formula, symmetry, case, method, net spin moment of the cell [μB], largest spin moment on one atom [μB]
LaYTa₂O₈, "C2, No. 5", "neutral vacancy on the tantalum sublattice (site 1 of 2), 24-atom cell", GGA-PBEsol, 5, 0.879